First-principles data

When a free-standing (110) film of 8 cation layers cut from polar orthorhombic (Pca21) HfO2 (polar axis c, with 1 NH3 taken up on each face per 36 Å² cell) is calculated with r2SCAN+rVV10 (remark: the same calculation in HSE06 missed its lab check; sensitive to the arrangement of H; the k-mesh can miss a band edge), the ionisation energy (from the bulk band edge, mean of both faces) is 6.33 eV.
We ran one-shot HSE06 on r2SCAN+rVV10 orbitals and geometries on a free-standing (100) film of 8 cation layers cut from tetragonal (P42/nmc) Hf0.5Zr0.5O2 (indexed on a 3.6 × 3.6 × 5.2 Å cell, Hf and Zr in alternate planes, with 5 H2O taken up on each face per 37 Å² cell) (remark: this method missed its lab check; some molecules are loosely bound and turn easily; sensitive to the arrangement of H; the k-mesh can miss a band edge) and found that its ionisation energy (from the bulk band edge, face with the higher vacuum level) is 6.92 eV and its ionisation energy (from the bulk band edge, face with the lower vacuum level) is 6.25 eV.